Ba2Sc2Sb2As (space group I4/mmm, #139), Sb-121 Moessbauer spectrometry
functional: r2SCAN+rVV10
Sb isomer shift relative to InSb: 1.12 mm/s
Sb Mössbauer quadrupole coupling constant e²qQ: 1.03 mm/s
electric field gradient (EFG) V_zz at antimony nuclei: -2.36 ×10²¹ V/m²
EFG asymmetry (Sb): 0.00

TlCo2Br6 (space group C2/c)
functional: r2SCAN+U+rVV10
shortest Co–Br distance: 2.40 Å
shortest Tl–Br distance: 2.84 Å

BaHfSb2 (space group R-3m, #166)
functional: r2SCAN+rVV10
worst-axis ρ_0λ: 75.0 ×10⁻¹⁶ Ω m²

La2O2(SeO4) (space group C2/c, #15)
functional: r2SCAN meta-GGA
pressure coefficient of the band gap dE_g/dP: 1.8 meV/GPa
calculated derivative of the band gap with respect to ln V: -0.20 eV
calculated direct-gap volume deformation potential a_V: -0.16 eV
bulk modulus under hydrostatic loading: 109 GPa

Rb2CdPuO6 (space group Fm-3m)
functional: r2SCAN meta-GGA
lightness in the CIE L*a*b* color space: 52
color coordinate a*: 0.00
b* (CIELAB color): -16
C* value in CIELAB color space: 16

Cd4CrPaO8 (space group R3m, #160)
functional: r2SCAN+U shifted to the HSE06 gap
long-wavelength limit of the optical refractive index n_∞: 2.18
ε_inf: 4.73
optical constant n at 589 nm: 2.33
birefringence in the long-wavelength limit: 0.013
double refraction for 589 nm light: 0.000
E_onset (direct absorption, α = 1/μm): 2.37 eV

Ba12SrAu5 (space group Immm, #71)
functional: r2SCAN meta-GGA
closest Au–Au contact distance: 3.00 Å
shortest Ba–Au distance: 3.23 Å
shortest Ba–Sr distance: 4.26 Å

CsKSnS3 (space group C2/m)
functional: r2SCAN+rVV10
ΔE(VB1–VB2): 0.00 eV

CuNbO3Cl (space group P-1)
functional: r2SCAN meta-GGA
magnetization M: 0.00 μB/atom

MgO (space group P3m1, #156)
functional: HSE06 hybrid DFT
calculated energy band gap: 5.22 eV
measured: MgO (magnesia, Fm-3m): band gap 7.8 eV

TiAuZn (space group P-62m, #189)
functional: r2SCAN meta-GGA
Ti 3d PDOS per atom integrated over occupied states: 3.0
mean energy of the filled titanium 3d states measured from the Fermi level: -1.65 eV
Au 5d PDOS per atom integrated over occupied states: 9.6
mean energy of the filled gold 5d states measured from the Fermi level: -5.39 eV
Zn 3d PDOS per atom integrated over occupied states: 10
mean energy of the filled zinc 3d states measured from the Fermi level: -7.40 eV

TlSeO4 (space group R-3, #148)
functional: r2SCAN meta-GGA
ab-plane hole mass: 5.6 m_0
hole mass parallel to the c-axis: 16 m_0

CoPdAu (space group P4/nmm, #129)
functional: r2SCAN meta-GGA
Co 3d PDOS per atom integrated over occupied states: 7.6
mean energy of the filled cobalt 3d states measured from the Fermi level: -3.21 eV
Pd 4d PDOS per atom integrated over occupied states: 9.4
mean energy of the filled palladium 4d states measured from the Fermi level: -2.83 eV
Au 5d PDOS per atom integrated over occupied states: 9.8
mean energy of the filled gold 5d states measured from the Fermi level: -4.15 eV

Sr2MnZrO6 (space group Fm-3m, #225)
functional: r2SCAN+U shifted to the HSE06 gap
long-wavelength limit of the optical refractive index n_∞: 2.17
ε_inf: 4.73
optical constant n at 589 nm: 2.25
Abbe number (ν_d): 20
E_onset (direct absorption, α = 1/μm): 3.88 eV
calculated energy difference ΔE (absorption onset minus band gap): 0.51 eV

Rb4CeO4 (space group P-1)
functional: r2SCAN meta-GGA
average electron effective mass: 4.10 m_0

Cs3La2BiTe6 (space group C2/m)
functional: r2SCAN+rVV10
average net Bader charge per Cs atom: 0.76 e
average net Bader charge per La atom: 1.76 e
average net Bader charge per Bi atom: 0.92 e
average net Bader charge per Te atom: -1.12 e

C11H23Cl2NSi2Ti (space group P-1, #2)
functional: r2SCAN+rVV10
shortest H–C distance: 1.08 Å
shortest N–Si distance: 1.78 Å
shortest N–Ti distance: 1.88 Å
shortest Ti–Cl distance: 2.27 Å

HfNiIrZn (space group I-4m2)
functional: r2SCAN meta-GGA
unscreened Drude plasma energy: 4.95 eV
minimum principal-axis bare plasma energy ħω_p,min: 2.63 eV
lowest-energy plasmon: 16.60 eV
Q_LSP (−ε′/ε″) at 633 nm: 0.09
total solar absorptance of an opaque surface: 41 %
daylight transmittance of a 10 nm film: 26 %

BaZn2In2 (space group P4/nmm)
functional: r2SCAN meta-GGA
electric field gradient (EFG) V_zz at barium nuclei: 3.68 ×10²¹ V/m²
EFG asymmetry (Ba): 0.00
absolute value of the nuclear quadrupole coupling constant of barium: 21.0 MHz
highest zero-field quadrupole resonance frequency of the Ba nuclei: 10.5 MHz

LaAuZn2Ge (space group I4mm, #107)
functional: r2SCAN meta-GGA
volume-normalised absorption cross-section of a small spherical particle in water over 400–700 nm: 14 μm²/μm³
volume-normalised absorption cross-section of a small spherical particle in water over 700–1350 nm: 5.7 μm²/μm³

Mg2Ag3Zn (space group Cmmm, #65)
functional: r2SCAN meta-GGA
Fermi-level DOS projected onto Ag 4d orbitals (per eV per Ag atom): 0.026
Fermi-level DOS projected onto Zn 3d orbitals (per eV per Zn atom): 0.004

Rb2Tl2CdBr6 (space group C2/m, #12)
functional: r2SCAN+rVV10
ΔE(VB1–VB2): 0.37 eV

C26H31NO4 (space group P1, #1)
functional: r2SCAN+rVV10
formation energy: -0.15 eV atom⁻¹

TiTaPd2 (space group P4/mmm, #123)
functional: r2SCAN meta-GGA
Ti 3d PDOS per atom integrated over occupied states: 2.8
mean energy of the filled titanium 3d states measured from the Fermi level: -1.77 eV
Ta 5d PDOS per atom integrated over occupied states: 4.0
mean energy of the filled tantalum 5d states measured from the Fermi level: -2.39 eV
Pd 4d PDOS per atom integrated over occupied states: 9.2
mean energy of the filled palladium 4d states measured from the Fermi level: -3.88 eV

Ta2CuP (space group P21/m, #11)
functional: r2SCAN meta-GGA
shortest Cu–P distance: 2.24 Å
shortest Ta–P distance: 2.56 Å

Co2NiRh (space group I4/mmm)
functional: r2SCAN meta-GGA
calculated energy band gap: 0.00 eV

TlHg2AlCl4 (space group P1)
functional: r2SCAN+rVV10
Tl 6s PDOS per atom integrated over occupied states: 2.0
band center ε_6s − E_VBM of occupied Tl states: -5.07 eV
Tl 6p PDOS per atom integrated over occupied states: 0.9
Hg 5d PDOS per atom integrated over occupied states: 10
band center ε_5d − E_VBM of occupied Hg states: -5.67 eV
Al 3p PDOS per atom integrated over occupied states: 1.5

Ta3Be2B4 (space group C2/m, #12)
functional: r2SCAN meta-GGA
Ta 5d PDOS per atom integrated over occupied states: 3.9
mean energy of the filled tantalum 5d states measured from the Fermi level: -4.22 eV
B 2p PDOS per atom integrated over occupied states: 2.5
mean energy of the filled boron 2p states measured from the Fermi level: -5.47 eV

Zr5SnGe2 (space group I4/mcm)
functional: r2SCAN meta-GGA
Ge 4s PDOS per atom integrated over occupied states: 1.3
mean energy of the filled germanium 4s states measured from the Fermi level: -8.88 eV
Ge 4p PDOS per atom integrated over occupied states: 3.0
mean energy of the filled germanium 4p states measured from the Fermi level: -2.83 eV

ZrBeSi (space group P63/mmc)
functional: r2SCAN meta-GGA
volume-normalised absorption cross-section of a small spherical particle in water over 400–700 nm: 14 μm²/μm³
volume-normalised absorption cross-section of a small spherical particle in water over 700–1350 nm: 5.1 μm²/μm³

SrCa3Pt2 (space group Pmc21)
functional: r2SCAN meta-GGA
remark: metallic, and in good metals electrons carry most of the heat
bulk-to-shear modulus ratio: 2.61
longitudinal sound velocity v_L: 3.43 km/s
S-wave velocity V_S: 1.73 km/s
average sound velocity: 1.94 km/s
θ_D: 192 K
minimum lattice thermal conductivity: 0.42 W/(m K)

C12H10N2O5Pb (space group Cc, #9)
functional: r2SCAN+rVV10
incompressibility: 20 GPa